First-principles data

## antifluorite Li2Te [Fm-3m], -1.5% biaxial strain in the (001) plane, other dimensions held
r2SCAN+D3(BJ) results
remark: without LO-TO splitting
highest zone-center phonon frequency: 330 cm-1

## Cs2SeI4 [I4/mmm, tetragonal], in the unit cell of Cs2TeI4
HSE06 results
mean distance to the nearest neighbour: 3.155 Å
mean distance from the Se site to its 4 nearest neighbours: 2.811 Å

## LiTlS [P3m1, trigonal], under +3.38% shear between [0001] and [1-100]
PBEsol results
energy relative to the unstrained cell: 0.407 meV/atom
shear stress: 0.175 GPa

## MnPt8 [I4/mmm, tetragonal]
PBEsol+DMFT results
largest lasting moment of a d shell in the paramagnet: 3.955 μB
largest instantaneous moment of a d shell: 4.060 μB